At the DFT (r2SCAN) level, Si(Sb) (q = 0) in Sc5Si2Sb (space group Fmmm) (32-atom simulation cell) shows a DOS near EF (about ±0.4 eV) of 1.099 states/eV per atom.
According to r2SCAN+SOC, a neutral Ag-on-V antisite in Ag2V3S6Se (space group P31m) (36-atom cell) has a DOS near EF (about ±0.4 eV) of 0.318 states/eV per atom.
According to DFT (r2SCAN), Ru substituting for Ir (site 2 of 2) in Ti5Ir3 (space group P4/mmm) (1 in 12) has a DOS near EF (about ±0.4 eV) of 0.616 states/eV per atom.
At the DFT (LDA) level, Sn(i) (q = 0) in SnGe5 (space group P-3m1) (36-atom simulation cell) (remark: doubtful: the cell, or its vacuum, may be too small for this result) shows a DOS near EF (about ±0.4 eV) of 0.203 states/eV per atom.
At the DFT (r2SCAN) level, Ba(Ti) in rocksalt TiN (1 out of 27) shows a DOS near EF (about ±0.4 eV) of 0.402 states/eV per atom.
At the DFT-PBEsol level, Al(Cr) in Hf2CrN3 (space group P-3m1) (1 out of 8) shows a DOS near EF (about ±0.4 eV) of 0.274 states/eV per atom, a spin polarization near the Fermi level of -33.40 %, a M_tot per cell of 12.3 Bohr magnetons and a max. atomic spin moment ms of 1.823 Bohr magnetons.
At the rVV10 level, Ag(Pd) (site 1 of 5) in Pd12CuIn3 (space group P4/mmm) (1 out of 24) shows a DOS near EF (about ±0.4 eV) of 0.805 states/eV per atom.
At the hybrid DFT (HSE06) level, Zr(Ti) in Ti2NbIn (space group Fm-3m) (1 out of 16) shows a DOS near EF (about ±0.4 eV) of 0.718 states/eV per atom.